Simulation summary

Calculations on WCrO4 [Immm] with optB88-vdW (remark: doubtful: the cell's symmetry or starting geometry may have kept it from a lower structure) yield a near-Fermi-level density of states (DOS, window half-width ≈ 0.4 eV) of 0.295 states/eV per atom.
With vdW-DF, we obtain for VW2MoSi8 [P4/mmm] a computed band gap of 0.0 eV.